Pt<sub>3</sub>Cu<sub>2</sub> (R-3m)
functional: r2SCAN
unscreened free-electron (Drude) plasma energy: 7.23 eV
minimum unscreened plasma energy over polarizations: 5.51 eV
negative of the ratio of the real to the imaginary part of the permittivity at 633 nm: 0.83
solar-weighted absorptance of an optically thick sample: 26 %
visible light transmittance of a 10 nm film: 24 %
width of the hyperbolic region: 0.00 eV

YSc<sub>5</sub>Sb<sub>6</sub> (C2/m)
functional: r2SCAN+rVV10
unscreened free-electron (Drude) plasma energy: 2.63 eV
first (lowest) plasmon energy: 15.49 eV
solar-weighted absorptance of an optically thick sample: 56 %
visible light transmittance of a 10 nm film: 30 %
width of the hyperbolic region: 0.00 eV
mean imaginary part of the interband dielectric function from 800 to 2500 nm: 11

CaLa<sub>3</sub>Ru (Pmmm)
functional: r2SCAN
unscreened free-electron (Drude) plasma energy: 2.76 eV
minimum unscreened plasma energy over polarizations: 2.56 eV
first (lowest) plasmon energy: 9.96 eV
negative of the ratio of the real to the imaginary part of the permittivity at 633 nm: 0.12
solar-weighted absorptance of an optically thick sample: 42 %
visible light transmittance of a 10 nm film: 30 %

La<sub>2</sub>Ir<sub>3</sub>Al<sub>9</sub> (Cmcm)
functional: r2SCAN
unscreened free-electron (Drude) plasma energy: 2.95 eV
minimum unscreened plasma energy over polarizations: 2.09 eV
first (lowest) plasmon energy: 15.96 eV
solar-weighted absorptance of an optically thick sample: 52 %
visible light transmittance of a 10 nm film: 18 %
width of the hyperbolic region: 0.00 eV

Cu2Ag5 (I4/mmm)
functional: r2SCAN
unscreened free-electron (Drude) plasma energy: 8.79 eV
minimum unscreened plasma energy over polarizations: 8.67 eV
negative of the ratio of the real to the imaginary part of the permittivity at 633 nm: 8.0
solar-weighted absorptance of an optically thick sample: 13 %
visible light transmittance of a 10 nm film: 56 %
width of the hyperbolic region: 0.00 eV

VRu2Pt (P4/mmm)
functional: r2SCAN
unscreened free-electron (Drude) plasma energy: 5.92 eV
minimum unscreened plasma energy over polarizations: 5.30 eV
first (lowest) plasmon energy: 12.32 eV
negative of the ratio of the real to the imaginary part of the permittivity at 633 nm: 0.06
solar-weighted absorptance of an optically thick sample: 29 %
visible light transmittance of a 10 nm film: 7 %

BaPt<sub>6</sub>B<sub>3</sub> (P1)
functional: r2SCAN
unscreened free-electron (Drude) plasma energy: 3.17 eV
minimum unscreened plasma energy over polarizations: 2.53 eV
solar-weighted absorptance of an optically thick sample: 47 %
visible light transmittance of a 10 nm film: 27 %
width of the hyperbolic region: 0.00 eV
mean imaginary part of the interband dielectric function from 800 to 2500 nm: 31

ScAu<sub>7</sub>Zn<sub>5</sub> (Imm2)
functional: r2SCAN
unscreened free-electron (Drude) plasma energy: 4.87 eV
minimum unscreened plasma energy over polarizations: 4.59 eV
negative of the ratio of the real to the imaginary part of the permittivity at 633 nm: 0.84
solar-weighted absorptance of an optically thick sample: 28 %
visible light transmittance of a 10 nm film: 25 %
width of the hyperbolic region: 0.00 eV

TaNbAu (P21/m)
functional: r2SCAN
unscreened free-electron (Drude) plasma energy: 3.87 eV
minimum unscreened plasma energy over polarizations: 3.00 eV
first (lowest) plasmon energy: 15.76 eV
negative of the ratio of the real to the imaginary part of the permittivity at 633 nm: 0.18
solar-weighted absorptance of an optically thick sample: 37 %
visible light transmittance of a 10 nm film: 20 %

BaCa<sub>2</sub>LaIn<sub>4</sub> (R-3m)
functional: r2SCAN
unscreened free-electron (Drude) plasma energy: 3.96 eV
first (lowest) plasmon energy: 9.97 eV
negative of the ratio of the real to the imaginary part of the permittivity at 633 nm: 0.37
solar-weighted absorptance of an optically thick sample: 37 %
visible light transmittance of a 10 nm film: 25 %
width of the hyperbolic region: 0.00 eV

Hf4GeAs3 (P-3m1)
functional: r2SCAN
unscreened free-electron (Drude) plasma energy: 3.51 eV
minimum unscreened plasma energy over polarizations: 2.59 eV
first (lowest) plasmon energy: 19.01 eV
negative of the ratio of the real to the imaginary part of the permittivity at 633 nm: 0.03
solar-weighted absorptance of an optically thick sample: 49 %
visible light transmittance of a 10 nm film: 33 %

ScPt<sub>2</sub>Ge (Cmcm)
functional: r2SCAN
unscreened free-electron (Drude) plasma energy: 3.84 eV
minimum unscreened plasma energy over polarizations: 2.42 eV
first (lowest) plasmon energy: 13.90 eV
solar-weighted absorptance of an optically thick sample: 50 %
visible light transmittance of a 10 nm film: 21 %
width of the hyperbolic region: 0.34 eV

Zr3NiIr2In2Al (Amm2)
functional: r2SCAN
unscreened free-electron (Drude) plasma energy: 2.69 eV
minimum unscreened plasma energy over polarizations: 1.24 eV
first (lowest) plasmon energy: 15.15 eV
solar-weighted absorptance of an optically thick sample: 45 %
visible light transmittance of a 10 nm film: 19 %
width of the hyperbolic region: 0.23 eV

La2CdIn (Fm-3m)
functional: r2SCAN
unscreened free-electron (Drude) plasma energy: 2.61 eV
first (lowest) plasmon energy: 11.29 eV
negative of the ratio of the real to the imaginary part of the permittivity at 633 nm: 0.09
solar-weighted absorptance of an optically thick sample: 41 %
visible light transmittance of a 10 nm film: 22 %
mean imaginary part of the interband dielectric function from 800 to 2500 nm: 38

Fe2Pt3Cu (P4/mmm)
functional: r2SCAN
unscreened free-electron (Drude) plasma energy: 6.65 eV
minimum unscreened plasma energy over polarizations: 5.88 eV
negative of the ratio of the real to the imaginary part of the permittivity at 633 nm: 0.15
solar-weighted absorptance of an optically thick sample: 35 %
visible light transmittance of a 10 nm film: 17 %
width of the hyperbolic region: 0.00 eV

CaMgZnGa<sub>2</sub> (I-4m2)
functional: r2SCAN
unscreened free-electron (Drude) plasma energy: 5.59 eV
minimum unscreened plasma energy over polarizations: 5.53 eV
first (lowest) plasmon energy: 12.59 eV
solar-weighted absorptance of an optically thick sample: 40 %
visible light transmittance of a 10 nm film: 20 %
width of the hyperbolic region: 0.00 eV